Calculations on the $\mathrm{Ge_{In}}$ defect in CrVO4-type indium phosphate (Cmcm, No. 63) (1 in 6) with PET-OMat-S+D3(BJ) (machine-learned potential) yield a substitutional energy of 1.95 eV. With HSE06, we obtain for the (100) surface of BaSrMg2Bi4 (I4mm) (9.3 Å film) an E$_{vac}$ − E$_{VBM}$ of 3.85 eV. With PBEsol, we obtain for the $\mathrm{C_{i}}^{0}$ defect in Ta$_3$As (P1, No. 1) (32-atom cell) an average DOS within approximately ±0.4 eV of the Fermi level of 0.570 states/eV per atom. With PBEsol+SOC, we obtain for Pt substituting for B in Mg3BN3 (P4/mmm) (1 in 8) a total spin moment per cell of 1.088 μB, a highest spin magnetic moment among all atomic sites of 0.577 μB and a maximum absolute m$_{orb}$ over all atomic sites of 0.080 μB. Calculations on the $\mathrm{V_{Ni}}^{0}$ defect (next to 4 Fe, 2 Ni, 2 Pd and 4 Pt) in Ni$_4$PdPt$_4$Fe$_3$ (Pm, No. 6) (24-atom cell) with r²SCAN yield an average DOS within approximately ±0.4 eV of the Fermi level of 0.618 states/eV per atom, a spin polarization P close to the Fermi level of -52.08 %, a total spin moment per cell of 30.05 μB and a highest spin magnetic moment among all atomic sites of 3.477 μB. With HSE06, we obtain for the $\mathrm{V_{Y}}^{0}$ defect (site 2 of 3) in Zn$_4$Y$_3$Sr (P4/mmm, No. 123) (32-atom cell) an average DOS within approximately ±0.4 eV of the Fermi level of 0.599 states/eV per atom. Calculations on ZnLaSi (110) (I4$_1$md, No. 109) (6.0 Å film) with r2SCAN+SOC yield an average DOS within approximately ±0.2 eV of the Fermi level of 0.535 states/eV per atom. Calculations on Y5TiN6 (C2/m) with PBEsol yield an average DOS within approximately ±0.4 eV of the Fermi level of 0.158 states/eV per atom. Calculations on FeMnS$_2$ (P$\bar{4}$m2, No. 115) with r2SCAN+SOC yield an average DOS within approximately ±0.2 eV of the Fermi level of 0.895 states/eV per atom, a highest spin magnetic moment among all atomic sites of 3.608 μB and a maximum absolute m$_{orb}$ over all atomic sites of 0.058 μB. With N12, we obtain for the $\mathrm{Cd_{Zn}}$ defect in ZnCo$_2$ScGe$_2$ (P$\bar{3}$m1, No. 164) (1 in 6) (remark: doubtful: it includes the strain energy of another functional's geometry) a substitutional energy of 1.33 eV. With HSE06, we obtain for the $\mathrm{Sb_{Ga}}^{0}$ defect (site 4 of 7) in Ga$_7$As$_3$Sb$_4$ (Cm, No. 8) (42-atom cell, from the pure elements) (remark: doubtful: it includes the strain energy of another functional's geometry) an E$_{form}$ of 1.91 eV. With PBEsol, we obtain for the (100) surface of Li4OBr2 (I4/mmm) (9.7 Å film) a surface energy γ of 0.40 J m-2. Calculations on Sb substituting for W in NiWO4 (P2/c) (12.5% Sb) with PBEsol (remark: not the ground state) yield a total spin moment per cell of 15 μB and a highest spin magnetic moment among all atomic sites of 1.497 μB. With HSE06, we obtain for the $\mathrm{V_{Al}}^{0}$ defect (site 2 of 2) in Al$_2$GaIn$_3$P$_6$ (Pm, No. 6) (24-atom cell, from the pure elements) (remark: doubtful: it includes the strain energy of another functional's geometry) an E$_{form}$ of 5.73 eV. With optB88-vdW, we obtain for Nb$_3$SiN (110) (Cmcm, No. 63) (12.5 Å film) an average DOS within approximately ±0.2 eV of the Fermi level of 0.644 states/eV per atom. Calculations on WTe2 (P-6m2) with HSE06 yield a calculated minimum direct energy gap of 1.373 eV. Calculations on the (100) surface of RhAg2F8 (C2/m) (14.5 Å film) with SevenNet-0 (machine-learned potential) yield a surface energy γ of 0.19 J m-2. Calculations on Ag3Ga2AlS6 (I-4) with r²SCAN yield a theoretical density of 4.416 g/cm3, an average nearest-neighbour interatomic distance of 2.342 Å, an a-axis length of 5.743 Å, a unit cell dimension c of 31.12 Å and a S–neighbour distance averaged over the 4 closest atoms of 2.417 Å. Calculations on YZn3N3 (P63/mmc) with PBEsol yield a C$_{13}$ of 76.55 GPa, a C$_{33}$ of 286.5 GPa, a C$_{44}$ of 73.38 GPa and a ν$_{VRH}$ of 0.264. Calculations on Ag$_2$Au$_8$Cr (001) (P$\bar{1}$, No. 2) (15.1 Å film) with PET-OMat-S (machine-learned potential) (remark: not the ground state) yield a surface energy γ of 0.93 J m-2. Calculations on the $\mathrm{V_{Ni}}^{0}$ defect in Al$_3$Ag$_2$Ni (P$\bar{6}$m2, No. 187) (24-atom cell) with r²SCAN yield an avg. 1NN radial relaxation around the defect (+ outward, − inward) of -0.084 Å and a largest host-atom relaxation distance of 0.087 Å. Calculations on Ga$_3$AuPd$_4$Sr$_2$ (P$\bar{4}$m2, No. 115) with r²SCAN yield a formation energy of -0.71 eV/atom. With BLYP, we obtain for the (100) surface of Sr2Ni3 (Immm) (8.4 Å film) an average DOS within approximately ±0.2 eV of the Fermi level of 1.181 states/eV per atom. With HSE06, we obtain for rubidium permanganate (001) (Pnma, No. 62) (11.4 Å film) an average nearest-neighbour interatomic distance of 1.814 Å, a film thickness t from the outermost nuclear positions of 10.84 Å and a minimum nearest-neighbour distance of 1.566 Å. Calculations on Ni$_8$N (111) (Fm$\bar{3}$m, No. 225) (4.1 Å film) with HSE06 (remark: doubtful) yield a highest spin magnetic moment among all atomic sites of 0.989 μB. With r²SCAN, we obtain for a free-standing 2D crystal of ordered ZrS$_{0.5}$Se$_{1.5}$ an E$_{vac}$ − E$_{CBM}$ of 5.16 eV. Calculations on neutral antisite vanadium on the tantalum sublattice (site 3 of 3) in VNbTa$_4$N$_6$ (P$\bar{6}$, No. 174) (36-atom cell) with SG4 yield an average DOS within approximately ±0.4 eV of the Fermi level of 0.217 states/eV per atom. With PET-MAD-S 1.6 (machine-learned potential), we obtain for Al$_3$In$_2$P$_3$S$_3$ (Pmm2, No. 25) an isotropic shear modulus μ (Hill approximation) of 26.08 GPa, a Hill-averaged Young's modulus of 66.40 GPa, a maximum zone-centre phonon frequency ω$_{max}$ of the modelled cell of 457.7 cm^-1, a ν$_{VRH}$ of 0.273, a v$_L$ (polycrystal) of 5.076 km/s and a v$_t$ (polycrystal) of 2.837 km/s. With rMS-RPBEl, we obtain for the $\mathrm{K_{Sr}}$ defect (12-fold site) in Mg$_5$Sr$_2$Si$_3$ (Cmm2, No. 35) (1 in 6) an average DOS within approximately ±0.4 eV of the Fermi level of 0.268 states/eV per atom. With HSE06, we obtain for ordered Hf$_{0.5}$Zr$_{1.25}$Ti$_{0.25}$CN (C2/m, No. 12) (remark: doubtful: it includes the strain energy of another functional's geometry) a formation energy of -1.44 eV/atom. Calculations on WNb (001) (P4/nmm, No. 129) (6.5 Å film) with HSE06 yield a WF of 4.00 eV. Measurements on SiO2 (amorphous, fused silica) find a band gap of 8.9 eV. Calculations on cristobalite silica (P4$_1$2$_1$2, No. 92) with AM05 yield a calculated maximum bandgap in the neighbourhood of the Fermi energy of 5.850 eV and a calculated ε(lowest unoccupied) − ε(highest occupied) of 5.850 eV.